First-principles data

crystal; symmetry; case; functional; remark; result
AlN; F-43m; +0.8% biaxial strain in the (001) plane; GGA-PBEsol; -; "energy relative to the unstrained cell 1.067 meV/atom; mean in-plane stress, positive in tension 2.090 GPa"
hcp Tl; -; under biaxial strain of +0.5% in the (0001) plane; PET-OMAD-S (machine-learned potential); -; "energy relative to the unstrained cell 0.195 meV/atom; mean in-plane stress, positive in tension 0.216 GPa"
W₂Ta₄HfC₇; R3m; under biaxial strain of +0.75% in the (0001) plane; PET-OMat-S (machine-learned potential); -; "energy relative to the unstrained cell 2.109 meV/atom; mean in-plane stress, positive in tension 4.024 GPa"
ZrGeSi₂O₈; C2; under biaxial strain of -4.5% in the (100) plane; GGA-PBEsol; -; "energy relative to the unstrained cell 6.312 meV/atom; mean in-plane stress, positive in tension -1.152 GPa"
A15 Nb3Ga; Pm-3n; -3% uniaxial strain along [001]; PET-OMAD-S (machine-learned potential); -; "energy relative to the unstrained cell 9.519 meV/atom; uniaxial stress, positive in tension -6.385 GPa"
GaInP₂; P3m1; (0001) plane strained biaxially by +2.4%, remaining dimensions unchanged; r²SCAN; -; "energy relative to the unstrained cell 14.03 meV/atom; mean in-plane stress, positive in tension 3.938 GPa"
HfGe₂Si₃N₈; Cm; +2.4% axial strain along [001] at fixed cross-section; GGA-PBEsol; -; "energy relative to the unstrained cell 7.352 meV/atom; uniaxial stress, positive in tension 10.00 GPa"
Sr3Ti2SnO9; P4/mmm; +4.5% biaxial strain in the (001) plane; r²SCAN; -; "energy relative to the unstrained cell 51.36 meV/atom; mean in-plane stress, positive in tension 13.72 GPa"
Ge₃Si; P-4m2; under biaxial strain of -1% in the (100) plane; rVV10; -; "energy relative to the unstrained cell 2.298 meV/atom; mean in-plane stress, positive in tension -1.609 GPa"
AlCo; C2/m; under biaxial strain of +1% in the (010) plane; PET-OMat-S (machine-learned potential); -; "energy relative to the unstrained cell 1.905 meV/atom; mean in-plane stress, positive in tension 2.466 GPa"
GaIn₃TeSe₃; P3m1; +0.75% shear deformation between [11-20] and [1-100]; optB88-vdW; -; "energy relative to the unstrained cell 0.111 meV/atom; shear stress 0.157 GPa"
Na₂K₂H₄SeS₃; Cm; +6.75% shear deformation between [100] and [010]; PET-OMAD-S+D3(BJ) (machine-learned potential); -; "energy relative to the unstrained cell 6.041 meV/atom; shear stress 1.435 GPa"
Al2NP; R3m; +1% uniaxial strain along [11-20]; PBE+D3(BJ); -; "energy relative to the unstrained cell 0.573 meV/atom; uniaxial stress, positive in tension 1.403 GPa"
Ge₃Si₃N₈; Pm; under biaxial strain of -0.5% in the (100) plane; SevenNet-l3i5 (machine-learned potential); -; "energy relative to the unstrained cell 0.653 meV/atom; mean in-plane stress, positive in tension -1.802 GPa"
Hg₅CdS₆; Pm; under biaxial strain of -2.25% in the (001) plane; r²SCAN; doubtful: it includes the strain energy of another functional's geometry; energy relative to the unstrained cell 0.242 meV/atom
ZrTi3O8; C222; -3% uniaxial strain along [001]; PET-OMat-S (machine-learned potential); -; "energy relative to the unstrained cell 4.992 meV/atom; uniaxial stress, positive in tension -4.144 GPa"